First-principles data

Formula; Space group; Case; Method; Remark; Ionization potential (IP) [eV]
lanthanum silver oxysulfide(101); P4/nmm; outermost layer S, subsurface AgO, from the bulk band edges; DFT (r2SCAN); -; 5.41
Ba3IrO6(11-1); C2/m; outermost layer O, subsurface Ba, from the bulk band edges; hybrid DFT (HSE06); -; 4.46
Y2MgVO6(001); P2_1/c; outermost layer Y2O2, subsurface 2 O, from the bulk band edges; hybrid DFT (HSE06); -; 4.41
K3Ta3O6(BO3)2(10-10); P-62m; outermost layer a half layer of O, subsurface K, from the bulk band edges; DFT (r2SCAN); -; 7.26
Cu2GaBS4; I-4; (110) surface, ending in S over CuGa, from the bulk band edges; hybrid DFT (HSE06); -; 6.04
IrP3O9; P-1; (001) surface, ending in half a plane of Ir over O, from the bulk band edges; hybrid DFT (HSE06); -; 6.92
Be2SnSiP4; I-4; (110) surface, ending in P over BeSi, from the bulk band edges; hybrid DFT (HSE06); -; 5.93
SrCa(CO3)2(010); Pmc2_1; outermost layer O, subsurface C, from the bulk band edges; DFT (r2SCAN); -; 7.06
ilmenite CoMnO3(01-12); -; outermost layer O, subsurface O and Co, from the bulk band edges; r2SCAN+U; -; 6.11
SiN2(201); Pa-3; outermost layer N, subsurface N and 2 Si, from the bulk band edges; hybrid DFT (HSE06); -; 7.39
ferroelectric barium aluminum oxide(0001); -; outermost layer BaO, subsurface Ba3O3, from the bulk band edges; hybrid DFT (HSE06); -; 5.91
BaP8(001); P-1; outermost layer P, subsurface P and BaP, from the bulk band edges; DFT (r2SCAN); -; 4.74
AgCrSnS4; Imma; (110) surface, ending in half a plane of Ag over S, from the bulk band edges; hybrid DFT (HSE06); -; 6.22
Tm(OH)2Cl(001); P2_1/m; outermost layer Cl, subsurface H, from the bulk band edges; r2SCAN+rVV10; 4f levels left out; 7.67
caustic potash(11-2); P2_1/c; outermost layer H, subsurface O, from the bulk band edges; DFT (r2SCAN); -; 4.41
Al2Si2O7(11-1); C2/c; outermost layer 2 O, subsurface AlO, from the bulk band edges; hybrid DFT (HSE06); -; 9.24
CrMoO4F(001); P4/nmm; outermost layer CrO4F, subsurface 2 Mo, from the bulk band edges; r2SCAN+U; -; 7.09
ferric selenate(010); P2_1/c; outermost layer O (out of Se2O3), subsurface 2 O, O, a half layer of Se, O, Se2O2 (out of Se2O3), O, 2 O, 2 Fe, O, 2 O, O, 2 Fe, 2 O, O, Se2O3, O, 2 O, O and 2 Se, from the bulk band edges; hybrid DFT (HSE06); -; 11.05
chromium(V) fluoride(100); Pbcm; outermost layer F, subsurface 2 F, from the bulk band edges; r2SCAN+U+rVV10; -; 9.25
Cu2CdGeSeS3(010); Cm; outermost layer a half layer of CuS, subsurface CdGeSeS, from the bulk band edges; DFT (r2SCAN); -; 5.68
Cu2MgSiSe4(001); I-42m; outermost layer a half layer of Cu, subsurface 2 Se, from the bulk band edges; DFT (r2SCAN); -; 4.85
double perovskite Ca2CoTeO6(001); -; outermost layer a half layer of Ca2O2, subsurface 2 O, from the bulk band edges; r2SCAN+U; -; 4.31
potassium strontium hexanitrocuprate(II); Fmmm; (001) surface, outermost layer 2 O, subsurface SrCuN4O4, from the bulk band edges; DFT (r2SCAN); -; 5.35
C5H3ClCuNS(100); P2_1/c; outermost layer Cl, subsurface H, from the bulk band edges; r2SCAN+rVV10; -; 3.91
gallium sesquiselenide(110); I4_1md; outermost layer a half layer of Ga2Se2, subsurface Se, from the bulk band edges; r2SCAN+rVV10; -; 5.78
Sr6Sc2Al4O15(201); C2; outermost layer O (out of SrAlO), subsurface SrAl (out of SrAlO) and O, from the bulk band edges; hybrid DFT (HSE06); -; 7.93
SrMgF4; Cmcm; (010) surface, ending in 2 F over Sr, from the bulk band edges; hybrid DFT (HSE06); -; 10.35
RhAsO4(101); I4_1md; outermost layer As, subsurface O, from the bulk band edges; hybrid DFT (HSE06); -; 5.51
Sn3GeTe4(11-20); R3m; outermost layer a half layer of Sn2Te2, subsurface SnGeTe2, from the bulk band edges; hybrid DFT (HSE06); -; 4.19
Y3RuO7; C2221; (011) surface, ending in O over 2 O, from the bulk band edges; DFT (r2SCAN); -; 6.06
Sr6HfO8; Fm-3m; (100) surface, ending in O over Sr4O2, from the bulk band edges; hybrid DFT (HSE06); -; 4.81
dirubidium tetrathiomolybdate(100); Pnma; outermost layer RbS2, subsurface S, a half layer of Mo and Rb, from the bulk band edges; hybrid DFT (HSE06); -; 6.19